TiSiS₄ in I4₁/amd, #141 was studied in PBEsol (remark: doubtful), where its static k value equals 22. Ca₂SrMg in Cmmm, #65 was studied in r²SCAN, where its lattice constant a equals 5.686 angstrom, its unit-cell parameter b equals 5.694 angstrom, its c-axis length equals 10.01 angstrom, its mass density equals 1.968 g/cm3, its mean nearest-neighbor separation equals 3.595 angstrom and its average distance from Ca to its 13 nearest neighbors equals 3.885 angstrom. Within SevenNet-l3i5 (machine-learned potential), Mn₃FeNi₂ in P4/mmm, #123 (+3% (110) biaxial strain) is found to have a minimum optical phonon frequency ω_min at the Γ point (imaginary modes negative) of 108.5 cm^-1. Within PBEsol, Cs₂OsO₂Cl₄ in C2/m, #12 (remark: doubtful) is found to have a direction-averaged hole mass m_h (harmonic mean) of 4.115 m_e. CaInAlCl₄F₂ in C2, #5 was studied in PBEsol, where its m_e* equals 0.66 m_e. HfWC in P31m, #157 was studied in HSE06, where its mean density of states in a window of roughly ±0.2 eV centred on E_F equals 0.303 states/eV per atom. Y₃PdNiCuAl₃ in P6̄, #174 was studied in PET-OMat-S (machine-learned potential), where its V/N equals 19 Å3/atom. WC-type NbN in P-6m2 (-3% uniaxial strain along [11-20]) was studied in PET-OMat-S (machine-learned potential), where its energy difference ΔE with respect to the unstrained lattice equals 16.62 meV atom⁻¹ and its uniaxial stress (tension positive) equals -16.36 GPa. Within LDA, CsLi2As in R-3m is found to have a m_e* of 0.19 m_e. Within HSE06, HgGaAlTe₃Se in P1, #1 is found to have a computed band-gap energy of 1.6 eV. Within PBEsol, Hf₃PbO₈ in I4̄2m, #121 is found to have a static k value of 103. V₂MnIr₃ in P4/mmm, #123 was studied in HISS, where its magnetization M equals 1.3 μB/atom. Within r²SCAN, NiCu₃Al₂ in Cmmm, #65 (remark: without LO-TO splitting) is found to have a top zone-centre optical mode of 336 cm^-1. In experiments on AlPO4 (phase not stated), the optical gap is 8.1 eV. Within HSE06, AlPO4 in Cmmm is found to have a computed band-gap energy of 5.3 eV. Sc3CoAl3SiGe in P-6 was studied in HSE06, where its aggregate compressional wave velocity V_P equals 7.494 km s⁻¹, its S-wave velocity of the polycrystalline material equals 4.677 km s⁻¹ and its Debye temperature derived from elastic moduli equals 602.1 K. In experiments on Al0.2Ga0.8Sb (alloy, F-43m), the band gap is 0.94 eV (300 K, cast ingot, p-type 8.6e17 to 2.8e18 cm-3, optical). Within mBJ, Ga4AlSb5 in I-4 is found to have a computed band-gap energy of 1.0 eV.